Calculated properties

Si in Fd-3m, Be_Si at the 60° perfect dislocation, Burgers vector 1/2⟨110⟩, line along ⟨110⟩, glide plane (111), core structure: glide set, with a 5/7 ring and its core atoms paired along the line, one defect per 15.4 Å of line / r2SCAN / distance from Be to its nearest atom (at the core, charge 0): 2.15 Å / Löwdin charge of Be (at the core, charge 0): 1.35 e / distance of its best site from the core's centre (charge 0): 2.6 Å / excess Voronoi volume of its best site in the clean core (charge 0): -0.3 %